First-principles data

Cd3Hg4ZnS8 (Pm), neutral vacancy on the sulfur sublattice (V_S) (site 4 of 8), 32-atom cell, from the pure elements by HSE06 (remark: doubtful: it includes the strain energy of another functional's geometry) => defect formation enthalpy ΔH_f 1.7 eV
Ga2NAs (R3m) by TPSS (remark: doubtful) => average DOS within approximately ±0.4 eV of the Fermi level 0.117 states/eV per atom
Sc4O(110) (Cmce), 11.2 Å film by GGA-PBEsol => specific surface energy 1.6 J/m²
Pt6Pd4Si5 (C2), substitutional iridium on the platinum site (Ir_Pt) (site 5 of 6), 1 in 12 by GGA-PBEsol => average DOS within approximately ±0.4 eV of the Fermi level 0.371 states/eV per atom
Ca8PtIn2 (P-1) by HSE06 => average DOS within approximately ±0.4 eV of the Fermi level 0.576 states/eV per atom
Sc5Pd4Al (P4/mmm) by GGA-PBEsol => formation energy from the elements -0.8 eV per atom
HfZr4C5 (I4/mmm) by r²SCAN => average DOS within approximately ±0.4 eV of the Fermi level 0.125 states/eV per atom
CuAlSeTe (Cc), substitutional chlorine on the tellurium site (Cl_Te), 1 in 8 by r²SCAN => lattice parameter a 8.267 Å, unit-cell edge length b 8.265 Å, unit-cell parameter c 7.041 Å, average bond length at the dopant site (4 nearest neighbors) 2.917 Å, per-atom volume change ΔV/V_0 0.517 %